{"formula": "loss of one H atom from adsorbed Ru(CH2CHCH2)2 to the Ru(0001) surface, leaving Ru(CH2CHCH2)(CH2CHCH)* and H*", "xc": "harmonic transition-state theory on rev-vdW-DF2", "remark": "this method missed its lab check on barriers; the barrier may be far too high, as the path may not begin at the reactant's lowest pose", "log10 of the forward rate constant in s⁻¹ (200 °C)": 9.2, "log10 of the forward rate constant in s⁻¹ (300 °C)": 9.9, "log10 of the forward rate constant in s⁻¹ (400 °C)": 10.5, "log10 of the backward rate constant in s⁻¹ (300 °C, per site at unit coverages)": 4.1}
{"formula": "reaction Mo(PhMe)2* + O* → Mo(cyclo[C(CH2)CHCHCHCHCH])(PhMe)* + OH* on Mo(110)", "xc": "harmonic transition-state theory on rev-vdW-DF2", "remark": "this method missed its lab check on barriers", "log10 of the forward rate constant in s⁻¹ (200 °C, per site at unit coverages)": 0.6, "log10 of the forward rate constant in s⁻¹ (300 °C, per site at unit coverages)": 2.7, "log10 of the forward rate constant in s⁻¹ (400 °C, per site at unit coverages)": 4.2, "log10 of the backward rate constant in s⁻¹ (300 °C, per site at unit coverages)": -18.2}
{"formula": "the reaction BCl* + H* → HCl* + B* on Ir(111)", "xc": "harmonic transition-state theory on r2SCAN+rVV10//rev-vdW-DF2", "remark": "the same calculation in rev-vdW-DF2 missed its lab check on barriers; only an estimate, as no saddle converged", "log10 of the forward rate constant in s⁻¹ (200 °C, per site at unit coverages)": -8.0, "log10 of the forward rate constant in s⁻¹ (300 °C, per site at unit coverages)": -4.3, "log10 of the forward rate constant in s⁻¹ (400 °C, per site at unit coverages)": -1.7, "log10 of the backward rate constant in s⁻¹ (300 °C, per site at unit coverages)": 10.5}
{"formula": "NH3* → NH2* + H* on acac-precovered Rh(111) (1.3 acac/nm²)", "case": "1.57 nm² cell, acac: acetylacetonate", "xc": "harmonic transition-state theory on r2SCAN+rVV10//rev-vdW-DF2", "remark": "the same calculation in rev-vdW-DF2 missed its lab check on clean surfaces' barriers; the slab's lower magnetic state isn't used", "log10 of the forward rate constant in s⁻¹ (200 °C)": -0.2, "log10 of the forward rate constant in s⁻¹ (300 °C)": 2.1, "log10 of the forward rate constant in s⁻¹ (400 °C)": 3.8, "log10 of the backward rate constant in s⁻¹ (300 °C, per site at unit coverages)": 3.1}
{"formula": "reaction NH2* + O* → NH* + OH* on Si-terminated tetragonal MoSi2(112)", "xc": "harmonic transition-state theory on optB88-vdW//rev-vdW-DF2", "remark": "the same calculation in rev-vdW-DF2 missed its lab check on barriers; a much lower path may exist", "log10 of the forward rate constant in s⁻¹ (200 °C, per site at unit coverages)": 0.8, "log10 of the forward rate constant in s⁻¹ (300 °C, per site at unit coverages)": 2.7, "log10 of the forward rate constant in s⁻¹ (400 °C, per site at unit coverages)": 4.1, "log10 of the backward rate constant in s⁻¹ (300 °C, per site at unit coverages)": 3.2}
{"formula": "reaction Ti(CH3CH(CH3)O)4* → Ti(CH3CH(CH3)O)3* + CH3CH(CH3)O* on Si-terminated C54-TiSi2(111) precovered with 17.6 Ti per nm²", "case": "lateral cell area: 1.82 nm²", "xc": "harmonic transition-state theory on optB88-vdW//rev-vdW-DF2", "remark": "the same calculation in rev-vdW-DF2 missed its lab check on clean surfaces' barriers; an adsorbed state may be short-lived; only an estimate, as no saddle converged; may be too fast, as any rise to the separated fragments isn't counted", "log10 of the forward rate constant in s⁻¹ (200 °C)": 9.6, "log10 of the forward rate constant in s⁻¹ (300 °C)": 10.1, "log10 of the forward rate constant in s⁻¹ (400 °C)": 10.5}
{"formula": "elementary step CH3N(CH3)CH2CHN(CH2)CH3* → CH3N(CH3)CH2CN(CH2)CH3* + H* at the Al/Co-terminated (110) surface of CoAl", "xc": "harmonic transition-state theory on rev-vdW-DF2", "remark": "this method missed its lab check on barriers", "log10 of the forward rate constant in s⁻¹ (200 °C)": 8.4, "log10 of the forward rate constant in s⁻¹ (300 °C)": 9.3, "log10 of the forward rate constant in s⁻¹ (400 °C)": 10.0, "log10 of the backward rate constant in s⁻¹ (300 °C, per site at unit coverages)": 5.0}
{"formula": "elementary step CH3CH2CH2CH2* → CH3CH2CH2CH* + H* at the N/Ti-terminated (100) surface of TiN", "xc": "harmonic transition-state theory on rev-vdW-DF2", "remark": "this method missed its lab check on barriers", "log10 of the forward rate constant in s⁻¹ (200 °C)": -6.8, "log10 of the forward rate constant in s⁻¹ (300 °C)": -3.4, "log10 of the forward rate constant in s⁻¹ (400 °C)": -1.0, "log10 of the backward rate constant in s⁻¹ (300 °C, per site at unit coverages)": 7.8}